Computed values

| compound | space group | theory | result |
|---|---|---|---|
| SrIrIn3 | Imma | DFT (r2SCAN) | states at the Fermi level 0.31 per eV per atom |
| TaV4Al3 | Pmmm | DFT (r2SCAN) | field gradient Vzz (Ta) -30.0 ×10²¹ V/m²; field gradient's asymmetry (Ta) 0.45; quadrupole coupling size (Ta) 2300 MHz; highest NQR line (Ta) 483 MHz |
| NaSrP | P-62m | r2SCAN+rVV10 shifted to the HSE06 gap | refractive index at long wavelengths 2.61; electronic permittivity 6.79; refractive index at 589 nm 3.07; birefringence at long wavelengths 0.023; birefringence at 589 nm 0.198; onset of direct absorption at 1 per μm 2.08 eV |
| BaPdPtAs2 | I4/mmm | DFT (r2SCAN) | nearest neighbours (Pt–As) 2.53 Å; nearest neighbours (Pd–As) 2.67 Å; nearest neighbours (Ba–Pd) 3.40 Å |